Simulation summary

Q: What does r2SCAN+rVV10 shifted to the HSE06 gap give for C9H12N2O6 (space group P1, no. 1)?
A: The n at 589 nm along the indicatrix axis 49° from the crystallographic c axis is 1.55, the n(589 nm) at 33° from the b axis is 1.78 and the principal refractive index at 589 nm (42° from a) is 1.80.

Task: estimate the r2SCAN+rVV10 result for Sr2InGaSe5 (space group Cmc2_1, no. 36).
Answer: hole effective mass along [001] 0.94 m_0, m*_h,a 1.5 m_0 and m*_h,b 2.4 m_0

Q: What does r²SCAN give for BaCaGa4O8 (space group Imm2, no. 44)?
A: The elastic tensor component C11 is 147 GPa, the elastic tensor component C12 is 52.0 GPa, the elastic tensor component C13 is 55.1 GPa, the elastic tensor component C22 is 181 GPa, the elastic tensor component C23 is 65.5 GPa and the elastic tensor component C33 is 157 GPa.

Q: What does r²SCAN give for Sr2La2O5 (space group Cmce, no. 64)?
A: The average Bader charge of Sr is 1.56 e, the average Bader charge of La is 2.03 e and the average Bader charge of O is -1.44 e.

Q: What does r2SCAN+rVV10 give for C30H26MnN4O4S2 (space group P-1, no. 2)?
A: The shortest N–H bond length is 1.03 Å, the shortest H–C bond length is 1.08 Å, the shortest N–C bond length is 1.18 Å, the shortest C–O bond length is 1.29 Å, the smallest carbon–carbon separation d_min is 1.37 Å and the shortest C–S bond length is 1.62 Å.

Q: What does r2SCAN+rVV10 give for Sr2PoBr2 (space group P-3m1, no. 164)?
A: The formation energy per atom is -2.13 eV/atom.

Task: estimate the r²SCAN result for PbErCuSe3 (space group Pnma, no. 62).
Answer: electron m* (∥ b) 0.45 m_0, electron effective mass along [001] 0.48 m_0 and m_e* along a 1.2 m_0

Task: estimate the HSE06 result for C2H6SeSCl2 (space group P2_1, no. 4).
Answer: theoretical lowest direct bandgap 3.88 eV and theoretical E_g (with SOC) 3.73 eV

Q: What does r²SCAN give for Zr2FeRh (space group P4/mmm, no. 123)?
A: The Zr 4d PDOS at E_F (states/eV/Zr atom) is 0.52, the Fe 3d PDOS at E_F (states/eV/Fe atom) is 0.40 and the Rh 4d PDOS at E_F (states/eV/Rh atom) is 0.44.

Task: estimate the r²SCAN result for Ni2Pd6Au3 (space group P-1).
Answer: net magnetic moment μ 0.28 μB per atom

Q: What does r2SCAN+U give for Co2Pd2O7 (space group Fd-3m, no. 227)?
A: The volume per atom is 10.1 A^3/atom.

Q: What does r²SCAN give for MgGaAlO4 (space group Imma, no. 74)?
A: The Pugh ratio (K/G) is 1.77, the P-wave velocity V_P is 8.86 km/s, the transverse sound velocity is 5.03 km/s, the mean sound speed is 5.59 km/s, the characteristic Debye temperature Θ is 782 K and the minimum lattice thermal conductivity is 2.3 W m⁻¹ K⁻¹.

Task: estimate the r²SCAN result for Y2RuZn3 (space group R-3m, no. 166).
Answer: bandwidth of hyperbolic dispersion 0.00 eV and mean imaginary dielectric constant ε₂ due to interband transitions at wavelengths of 800 to 2500 nm 35

Task: estimate the r²SCAN result for V3Mn2Al3 (space group Immm, no. 71).
Answer: elastic tensor component C44 135 GPa, elastic tensor component C55 119 GPa and elastic tensor component C66 59.0 GPa

Task: estimate the r2SCAN+rVV10 result for Sr5CaBi4 (space group C2/m, no. 12).
Answer: incompressibility 27 GPa

Task: estimate the r²SCAN result for MnPd2Cu (space group I4/mmm, no. 139).
Answer: mean imaginary dielectric constant ε₂ due to interband transitions at wavelengths of 800 to 2500 nm 21